DFT results

Compound  Case  Theory  Remark  Result
a-InGaZnO4 (low density, 4.75 g/cc)  O atom (bonded to 2 In and 1 Ga at 1.83 to 2.14 Å), defect-free, quenched sample 6  r2SCAN  such values missed their lab check; a learned potential made the glass  nuclear quadrupole coupling constant C_Q of ¹⁷O 5.52 MHz; quadrupolar asymmetry 0.41
amorphous In-Ga-Zn oxide (In:Ga:Zn = 1:2:1)  O atom (bonded to 2 In, 1 Ga and 1 Zn at 1.96 to 2.16 Å), defect-free, quenched sample 2  r2SCAN  such values missed their lab check; a learned potential made the glass  nuclear quadrupole coupling constant C_Q of ¹⁷O 1.74 MHz; quadrupolar asymmetry 0.80
non-crystalline In–Ga–Zn oxide with [In]:[Ga]:[Zn] = 2:1:1  O atom (bonded to 3 In and 1 Ga at 1.97 to 2.22 Å), defect-free, quenched sample 6  r2SCAN with semicore states  such values missed their lab check; a learned potential made the glass  nuclear quadrupole coupling constant C_Q of ¹⁷O 3.52 MHz
non-crystalline In–Ga–Zn oxide with [In]:[Ga]:[Zn] = 1:3:6  O atom (bonded to 1 Ga and 3 Zn; 3.96 Å from the defect) at an O vacancy (charge 0; the missing O was bonded to 1 In, 1 Ga and 1 Zn; nearest metals Ga at 1.7 Å, In at 1.8 Å, Zn at 2.5 Å, Zn at 3.3 Å and Zn at 3.5 Å)  r2SCAN  such values missed their lab check; a learned potential made the glass  nuclear quadrupole coupling constant C_Q of ¹⁷O -1.23 MHz; quadrupolar asymmetry 0.34
non-crystalline In–Ga–Zn oxide with [In]:[Ga]:[Zn] = 1:4:1  O atom (bonded to 2 Ga and 2 Zn; 2.98 Å from the defect) at an O vacancy holding one H (charge +1; as H on metal; the missing O was bonded to 3 Ga; nearest metals Ga at 1.8 Å, Ga at 2.0 Å, Ga at 2.2 Å, Ga at 3.1 Å and Zn at 3.1 Å)  r2SCAN  such values missed their lab check; a learned potential made the glass  nuclear quadrupole coupling constant C_Q of ¹⁷O -3.27 MHz; quadrupolar asymmetry 0.53
amorphous Ga-Zn mixed oxide with a molar Ga-to-Zn ratio of 1:2  O atom (bonded to 1 Ga and 3 Zn; 2.93 Å from the defect) at interstitial H (charge -1; as a hydroxyl; nearest metals Zn at 2.4 Å, Ga at 2.5 Å, Zn at 2.5 Å, Zn at 2.5 Å and Ga at 3.0 Å)  r2SCAN  such values missed their lab check; a learned potential made the glass; metals trap two of the electrons, and in HSE06 such forms are almost never as stable as charge +1  nuclear quadrupole coupling constant C_Q of ¹⁷O 2.19 MHz; quadrupolar asymmetry 0.66
non-crystalline In–Ga–Zn oxide with [In]:[Ga]:[Zn] = 10:1:1  O atom (bonded to 2 In and 1 Ga; 3.19 Å from the defect) at an O vacancy (charge 0; the missing O was bonded to 3 In; nearest metals In at 1.4 Å, In at 2.1 Å, In at 2.2 Å, In at 3.2 Å and In at 3.6 Å)  LAK on r2SCAN geometries  such values missed their lab check; a learned potential made the glass  nuclear quadrupole coupling constant C_Q of ¹⁷O 4.15 MHz
amorphous In-Ga oxide (In:Ga = 3:1)  O atom (bonded to 4 In; 3.84 Å from the defect) at interstitial H (charge -1; as a hydroxyl; nearest metals In at 2.4 Å, In at 2.5 Å, In at 2.6 Å, Ga at 2.9 Å and In at 2.9 Å)  HSE06 on r2SCAN geometries  such values missed their lab check; a learned potential made the glass; it may ionize in a larger cell; metals trap two of the electrons, and in HSE06 such forms are almost never as stable as charge +1  nuclear quadrupole coupling constant C_Q of ¹⁷O 1.93 MHz
non-crystalline In–Ga–Zn oxide with [In]:[Ga]:[Zn] = 1:3:2  O atom (bonded to 1 In and 2 Ga; 3.94 Å from the defect) at an O vacancy (charge 0; the missing O was bonded to 2 In, 1 Ga and 1 Zn; nearest metals In at 1.8 Å, In at 1.9 Å, Ga at 2.2 Å, Zn at 2.5 Å and Ga at 3.6 Å)  HSE06 on r2SCAN geometries  such values missed their lab check; a learned potential made the glass  nuclear quadrupole coupling constant C_Q of ¹⁷O 5.66 MHz
amorphous In-Ga-Zn oxide (In:Ga:Zn = 1:1:4)  O atom (bonded to 1 In and 2 Ga; 2.98 Å from the defect) at an O vacancy (charge 0; the missing O was bonded to 1 Ga and 2 Zn; nearest metals Zn at 1.5 Å, Ga at 1.6 Å, Zn at 1.8 Å, Zn at 3.4 Å and In at 3.6 Å)  LAK on r2SCAN geometries  such values missed their lab check; a learned potential made the glass  nuclear quadrupole coupling constant C_Q of ¹⁷O 4.82 MHz
amorphous In-Zn oxide (In:Zn = 1:3)  O atom (bonded to 1 In and 3 Zn; 3.06 Å from the defect) at interstitial H (charge +1; as a hydroxyl; nearest metals Zn at 2.5 Å, Zn at 2.5 Å, Zn at 2.6 Å, Zn at 2.6 Å and Zn at 2.6 Å)  r2SCAN  such values missed their lab check; a learned potential made the glass; includes a lasting rearrangement of the glass  nuclear quadrupole coupling constant C_Q of ¹⁷O 2.66 MHz; quadrupolar asymmetry 0.39
non-crystalline In–Ga–Zn oxide with [In]:[Ga]:[Zn] = 2:1:3  O atom (bonded to 2 In and 1 Ga; 3.33 Å from the defect) at interstitial H (charge -1; as H on metal; nearest metals Zn at 1.6 Å, Zn at 1.9 Å, Zn at 2.8 Å, Zn at 3.0 Å and In at 3.1 Å)  LAK on r2SCAN geometries  such values missed their lab check; a learned potential made the glass; the structure isn't a minimum in HSE06; usually not the lowest form at this charge  nuclear quadrupole coupling constant C_Q of ¹⁷O 4.54 MHz
amorphous In-Ga mixed oxide with a molar In-to-Ga ratio of 1:2  O atom (bonded to 1 In and 2 Ga at 1.81 to 2.07 Å), defect-free, quenched sample 2  r2SCAN with semicore states  such values missed their lab check; a learned potential made the glass; the sign means little, as η is near 1  nuclear quadrupole coupling constant C_Q of ¹⁷O 5.08 MHz
non-crystalline In–Ga–Zn oxide with [In]:[Ga]:[Zn] = 4:1:1  O atom (bonded to 3 In at 2.07 to 2.10 Å), defect-free, quenched sample 1  r2SCAN  such values missed their lab check; a learned potential made the glass  nuclear quadrupole coupling constant C_Q of ¹⁷O 5.46 MHz; quadrupolar asymmetry 0.17
amorphous In-Ga-Zn oxide (In:Ga:Zn = 3:1:1)  O atom (bonded to 2 In, 1 Ga and 1 Zn; 3.76 Å from the defect) at an O vacancy holding one H (charge +1; as H on metal; the missing O was bonded to 2 In, 1 Ga and 1 Zn; nearest metals Ga at 1.9 Å, In at 2.4 Å, In at 2.5 Å, Zn at 2.6 Å and In at 3.4 Å)  r2SCAN  such values missed their lab check; a learned potential made the glass  nuclear quadrupole coupling constant C_Q of ¹⁷O 2.46 MHz; quadrupolar asymmetry 0.46
non-crystalline In–Ga–Zn oxide with [In]:[Ga]:[Zn] = 5:1:6  O atom (bonded to 3 In at 2.15 to 2.21 Å), defect-free, quenched sample 4  r2SCAN  such values missed their lab check; a learned potential made the glass  nuclear quadrupole coupling constant C_Q of ¹⁷O 2.76 MHz; quadrupolar asymmetry 0.52